## an O vacancy in amorphous Ga-Zn oxide (Ga:Zn = 1:5), 150-atom sample no. 1
hybrid DFT (HSE06) results
remark: a learned potential made the glass; not checked against measurements; the RPA puts such levels lower in energy; corrected for the glass's own relaxation
E_C − ε(+2/0) with each charge state at its lowest-energy site: -0.08 eV

## Cl on O's site in amorphous In-Ga-Zn oxide (In:Ga:Zn = 4:1:1), at an O site originally bonded to Zn at 1.96 Å, In at 2.09 Å, In at 2.14 Å, In at 2.20 Å
DFT (r2SCAN) results
remark: a learned potential made the glass; not checked against measurements; one site in one model; the ion has left its site, so it's more like an interstitial near a neutral vacancy; includes a lasting rearrangement of the glass
E_c − ε(+/−): -1.22 eV